Simulation summary

r2SCAN predicts that Ti2CuAg3 [P-6m2] has a DOS within ~0.2 eV of EF of 0.697 states/eV per atom.